Sc5ZrN6(010) surface (C2/m, monoclinic), 4.8 Å thick; DFT-PBEsol; mean density of states in a window of roughly ±0.2 eV centred on EF: 0.257 states/eV per atom
Ti2CrIr2CoGa2 (P-4m2, tetragonal), point defect Cu_Cr, 1 in every 4 substituted; r2SCAN+rVV10; ΔE_sub: -0.38 eV
TiWCu(100) surface (P4/nmm, tetragonal), 4.7 Å thick; vdW-DF; WF: 3.38 eV
K2AuAsS4 (P21/m), neutral As vacancy, 32-atom cell, from the pure elements; rev-vdW-DF2 (remark: doubtful: it includes the strain energy of another functional's geometry); defect formation enthalpy ΔHf: 1.67 eV